B2Al2P3Sb (R3m) / r2SCAN+rVV10 (remark: doubtful: it includes the strain energy of another functional's geometry) / ΔHf -0.1 eV/atom